First-principles data

TaSn3SSe7 (P3m1), Nb_{Ta}, 1 out of 4 by rVV10 => energy of substitution -0.22 eV
Cd3Zn2SeTe4 (I-4m2), (100)-oriented surface, film 4.4 angstroms in thickness by BEEF-vdW => CBM depth below vacuum 3.90 eV
HfTi4Mo3Si8 (Pmm2) by DFT (PBEsol) => near-Fermi-level density of states (DOS, window half-width ≈ 0.4 eV) 0.563 states/eV per atom
AgAuTe (C2/m), (001)-oriented surface, film 11.1 angstroms in thickness by DFT (PBEsol) => avg. NN distance rNN 2.671 Å, distance between the top and bottom atomic planes of the slab 9.572 Å, shortest interatomic distance 2.634 Å
RhAl3 (P6_3/mmc) by AM05 => near-Fermi-level density of states (DOS, window half-width ≈ 0.4 eV) 0.225 states/eV per atom
Co4NiAl3 (R3m), (11-20)-oriented surface, film 6.5 angstroms in thickness by DFT (PBEsol) => near-Fermi-level density of states (DOS, window half-width ≈ 0.2 eV) 0.998 states/eV per atom, spin polarisation near the Fermi level -54.38 %, highest spin moment of any atom 1.878 μ_B
Mo4Cr3 (Cmmm), Pb substituting for Mo (14-fold site), 1 in 16 by OFR2 (remark: doubtful: it includes the strain energy of another functional's geometry) => energy of substitution 1.98 eV
HfTa2Sn (P2_1/m) by DFT (PBEsol) => unit-cell parameter a 4.334 Å, unit-cell edge length b 3.644 Å, lattice parameter c 10.26 Å, calculated density 13.86 g cm⁻³, avg. NN distance rNN 2.847 Å, mean nearest-neighbour (NN) distance of tantalum for a coordination number of 8 2.874 Å
C-type La2O3, Sr_{La} (site 1 of 2), 1 out of 16 by PBEsol+SOC (remark: doubtful) => net spin magnetization integrated over the cell 0.221 μ_B, highest spin moment of any atom 0.016 μ_B
Gd3SnO (C222) by DFT (PBEsol) => near-Fermi-level density of states (DOS, window half-width ≈ 0.4 eV) 1.366 states/eV per atom, highest spin moment of any atom 6.910 μ_B
FeCo2Ni2 (R-3m), (10-11)-oriented surface, film 6.4 angstroms in thickness by DFT (r2SCAN) => E_vac − EF 4.61 eV
Ag2HgGeS2Te2 (Fmm2), (110)-oriented surface, film 9.0 angstroms in thickness by hybrid DFT (HSE06) (remark: doubtful: it includes the strain energy of another functional's geometry) => surface energy per unit area 0.21 J/m2
CaCuZnAl (R3m), neutral V_{Ca}, 32-site supercell, all Δμ = 0 relative to the elemental phases by DFT (r2SCAN) => energy of formation 2.48 eV
Hf2Au8Zn (Immm), (010) surface, 9.8 Å film by N12 (remark: doubtful: it includes the strain energy of another functional's geometry) => surface energy per unit area 1.27 J/m2
K2TaSnO6 (Fm-3m), Sb substituting for Sn, 1 in 4 by vdW-DF-cx => near-Fermi-level density of states (DOS, window half-width ≈ 0.4 eV) 0.415 states/eV per atom
Mo4C3 (R3m), (11-20)-oriented surface, film 7.5 angstroms in thickness by DFT (LDA) => E_vac − EF 4.70 eV